Computed values

Sc6Fe2Co (space group Immm) was studied in r2SCAN, where its electrons per atom (filled shells, Sc 3d) equals 1.9, its band centre from the Fermi level (filled shells, Sc 3d) equals -1.37 eV, its electrons per atom (filled shells, Fe 3d) equals 6.8, its band centre from the Fermi level (filled shells, Fe 3d) equals -2.38 eV, its electrons per atom (filled shells, Co 3d) equals 7.9 and its band centre from the Fermi level (filled shells, Co 3d) equals -1.83 eV. Within r2SCAN, Cs5Au2Br (space group Cmcm) is found to have an electrons per atom (filled shells, Cs 5p) of 6.0, a band centre from the Fermi level (filled shells, Cs 5p) of -10.88 eV, an electrons per atom (filled shells, Au 5d) of 10, a band centre from the Fermi level (filled shells, Au 5d) of -4.20 eV, an electrons per atom (filled shells, Br 4p) of 5.8 and a band centre from the Fermi level (filled shells, Br 4p) of -4.74 eV. GdPu2H8 (space group Immm) was studied in r2SCAN, where its electrons per atom (filled shells, Pu 5f) equals 5.5, its band centre from the Fermi level (filled shells, Pu 5f) equals -1.24 eV, its electrons per atom (filled shells, H 1s) equals 1.0 and its band centre from the Fermi level (filled shells, H 1s) equals -5.01 eV. MgNi2RhC (space group P4/mmm) was studied in r2SCAN, where its electrons per atom (filled shells, Ni 3d) equals 8.8, its band centre from the Fermi level (filled shells, Ni 3d) equals -2.17 eV, its electrons per atom (filled shells, Rh 4d) equals 8.3, its band centre from the Fermi level (filled shells, Rh 4d) equals -3.25 eV, its electrons per atom (filled shells, C 2p) equals 3.5 and its band centre from the Fermi level (filled shells, C 2p) equals -5.94 eV. Sc8In (space group I4/mmm) was studied in r2SCAN, where its electrons per atom (filled shells, Sc 3d) equals 1.8, its band centre from the Fermi level (filled shells, Sc 3d) equals -0.95 eV, its electrons per atom (filled shells, In 5s) equals 1.3, its band centre from the Fermi level (filled shells, In 5s) equals -5.81 eV, its electrons per atom (filled shells, In 5p) equals 3.0 and its band centre from the Fermi level (filled shells, In 5p) equals -1.91 eV. Within r2SCAN, Sr2InSn (space group P4/mmm) is found to have an electrons per atom (filled shells, In 5s) of 1.7, a band centre from the Fermi level (filled shells, In 5s) of -5.31 eV, an electrons per atom (filled shells, In 5p) of 2.5, a band centre from the Fermi level (filled shells, In 5p) of -1.43 eV, an electrons per atom (filled shells, Sn 5s) of 1.7 and a band centre from the Fermi level (filled shells, Sn 5s) of -7.06 eV. ScHfAu2Ga2 (space group P-6m2) was studied in r2SCAN, where its electrons per atom (filled shells, Sc 3d) equals 1.8, its band centre from the Fermi level (filled shells, Sc 3d) equals -2.22 eV, its electrons per atom (filled shells, Hf 5d) equals 3.1, its band centre from the Fermi level (filled shells, Hf 5d) equals -2.65 eV, its electrons per atom (filled shells, Au 5d) equals 9.5 and its band centre from the Fermi level (filled shells, Au 5d) equals -5.48 eV. AgCu2InF8 (space group I-4) was studied in r2SCAN+U, where its electrons per atom (filled shells, In 5p) equals 0.5, its band centre from the valence band top (filled shells, In 5p) equals -5.69 eV, its electrons per atom (filled shells, F 2p) equals 5.7 and its band centre from the valence band top (filled shells, F 2p) equals -4.43 eV. Within r2SCAN, Rb2PbF6 (space group P-3m1) is found to have an electrons per atom (filled shells, F 2p) of 5.6 and a band centre from the valence band top (filled shells, F 2p) of -0.75 eV. Within r2SCAN, Yb4Rh7As6 (space group Im-3m) is found to have an electrons per atom (filled shells, Yb 5d) of 2.0, an electrons per atom (filled shells, Yb 4f) of 13.6, a band centre from the Fermi level (filled shells, Yb 4f) of -0.59 eV, an electrons per atom (filled shells, Rh 4d) of 8.3, a band centre from the Fermi level (filled shells, Rh 4d) of -2.84 eV and an electrons per atom (filled shells, As 4s) of 1.4. Within r2SCAN, TaNbMo6 (space group Amm2) is found to have an electrons per atom (filled shells, Ta 5d) of 3.9, a band centre from the Fermi level (filled shells, Ta 5d) of -2.42 eV, an electrons per atom (filled shells, Nb 4d) of 4.2, a band centre from the Fermi level (filled shells, Nb 4d) of -2.43 eV, an electrons per atom (filled shells, Mo 4d) of 5.2 and a band centre from the Fermi level (filled shells, Mo 4d) of -2.61 eV. Within r2SCAN, Sc4MgZnGa2 (space group R-3m) is found to have an electrons per atom (filled shells, Sc 3d) of 2.0, a band centre from the Fermi level (filled shells, Sc 3d) of -1.57 eV, an electrons per atom (filled shells, Zn 3d) of 9.9, a band centre from the Fermi level (filled shells, Zn 3d) of -7.46 eV, an electrons per atom (filled shells, Ga 4s) of 1.3 and a band centre from the Fermi level (filled shells, Ga 4s) of -6.66 eV. C4H2N2O2STl2 (space group P21/c) was studied in r2SCAN+rVV10, where its electrons per atom (filled shells, O 2p) equals 4.7, its band centre from the valence band top (filled shells, O 2p) equals -3.68 eV, its electrons per atom (filled shells, N 2p) equals 3.7, its band centre from the valence band top (filled shells, N 2p) equals -5.67 eV, its electrons per atom (filled shells, H 1s) equals 0.6 and its band centre from the valence band top (filled shells, H 1s) equals -7.41 eV. Within r2SCAN, Y3Ni6Sn5 (space group Immm) is found to have an electrons per atom (filled shells, Sn 5p) of 3.0 and a band centre from the Fermi level (filled shells, Sn 5p) of -3.22 eV. Within r2SCAN, Ho3Pt4 (space group R-3) is found to have an electrons per atom (filled shells, Ho 5d) of 2.0, a band centre from the Fermi level (filled shells, Ho 5d) of -3.28 eV, an electrons per atom (filled shells, Pt 5d) of 9.0 and a band centre from the Fermi level (filled shells, Pt 5d) of -3.34 eV. Within r2SCAN, BaPd2SnSb (space group P21/m) is found to have an electrons per atom (filled shells, Sn 5p) of 2.9, a band centre from the Fermi level (filled shells, Sn 5p) of -2.64 eV, an electrons per atom (filled shells, Sb 5s) of 1.7, a band centre from the Fermi level (filled shells, Sb 5s) of -9.58 eV, an electrons per atom (filled shells, Sb 5p) of 3.8 and a band centre from the Fermi level (filled shells, Sb 5p) of -2.96 eV.